Calculated properties

At the r²SCAN level, Ti2Ni-type Mg₂Pd shows a heat of formation of -0.53 eV atom⁻¹.